Formula  Space group  Case  Method  Result
Ca$_{2}$VO$_{3}$  C2/m, no. 12  -  r²SCAN  lattice constant a 5.649 Å; lattice constant b 3.295 Å; lattice constant c 7.862 Å
Zr3TaMn8  Cm  Fe substituting for Mn (site 3 of 4), 1 in 24  PBEsol  lattice constant a 8.461 Å; lattice constant b 4.851 Å; lattice constant c 8.397 Å; mean distance from the doped site to its 6 nearest neighbours 2.438 Å; change in volume per atom -0.029 %